[r²SCAN] TiSnS₃Se (space group Cm): D(E) averaged from about 0.2 eV below to about 0.2 eV above EF = 0.146 states/eV per atom
[r²SCAN] ordered In₀.₇₅Al₀.₂₅Sb₀.₅As₀.₅ (space group R3m), ε_biax = -1.2% in the (0001) plane: D(E) averaged from about 0.2 eV below to about 0.2 eV above EF = 0.026 states/eV per atom, strain energy = 2.963 meV atom⁻¹, direction-averaged in-plane stress σip (positive for tension) = -1.332 GPa